DFT results

Compound, Space group, Method, Remark, Result, observed
tetragonal Ag2Au4Sb, I4/mmm, r²SCAN, -, D(EF) with spin-orbit interaction 0.35 per eV per atom, -
Rb2AgSn3S8, R3m, r2SCAN+rVV10, -, closest Sn–S contact distance 2.55 Å; closest Ag–S contact distance 2.61 Å; closest Rb–S contact distance 3.12 Å, -
Mn4CoNi3Ge4, Pm, r²SCAN, -, "volume dependence of the magnetic moment, ∂ln m/∂ln V 0.99; modulus of hydrostatic compression 115 GPa", -
monoclinic RbLaTe2O8, C2/c, r²SCAN, -, electron band mass 0.66 mₑ, -
triclinic C26H22MnN12, P-1, r2SCAN+rVV10, -, absolute difference between majority- and minority-spin VBM energies 1.39 eV; conduction band edge splitting ΔEc between spin channels 0.11 eV, -
monoclinic CsUBS4, P21/m, r²SCAN, -, effective electron mass in the a direction 2.9 mₑ; electron effective mass along b 4.2 mₑ, -
C20H26CoF8N4O10, P-1, r2SCAN+rVV10, -, distance to the convex hull 250 meV per atom; crystal binding energy relative to isolated atoms 4.64 eV per atom; calculated density 1.75 g/cc, -
monoclinic SrPdZrS3, P21/m, r²SCAN, -, calculated E_gap 0.00 eV, -
rhombohedral K2Cu2IrO6, R-3m, r2SCAN+U, -, 2p-projected electron count per O site in the occupied bands 4.9; mean energy of the filled oxygen 2p states measured from the Fermi level -3.46 eV, -
MgZnO2, R-3m, r²SCAN, -, r2SCAN band gap before spin-orbit correction 3.38 eV, "Mg0.5Zn0.5O (alloy): band gap = 4.5 eV (film, metastable solid solution)"
Ca6Mg5Al, Immm, r²SCAN, -, compression modulus 28 GPa, -
trigonal TlHoCoCl6, P312, r2SCAN+U+rVV10 shifted to the HSE06 gap, 4f levels left out, "E_onset (direct absorption, α = 1/μm) 4.60 eV; calculated absorption onset relative to the band gap 0.76 eV; E_onset (direct absorption, α = 10/μm) 5.70 eV; linear absorption coefficient (direct transitions, 589 nm) 0.00 per μm; ideal solar conversion efficiency of a 0.5 micron thick PV cell without phonon-assisted absorption 0.0 %", -
Sr2NAt, R-3m, r2SCAN+rVV10, -, principal component of the electric field gradient at the strontium site 3.76 ×10²¹ V/m²; asymmetry parameter η of the Sr EFG tensor 0.00; Sr NQCC (absolute value) 27.8 MHz; position of the highest-frequency peak in the strontium NQR spectrum 4.63 MHz; principal component of the electric field gradient at the nitrogen site 0.96 ×10²¹ V/m²; asymmetry parameter η of the N EFG tensor 0.00, -
Cs3NaU2Te6, C2/m, r2SCAN+rVV10, -, Bader partial charge averaged over Cs sites 0.76 e; Bader partial charge averaged over Na sites 0.86 e; Bader partial charge averaged over U sites 1.79 e; Bader partial charge averaged over Te sites -1.12 e, -
tetragonal Pt6InBi, P4/mmm, r²SCAN, -, Re(ε) at 633 nm 3.2; absorptive part ε2 of the complex permittivity for 633 nm light 39, -
tetragonal CaTi2O4, I41/a, HSE06, -, calculated E_gap 2.28 eV, -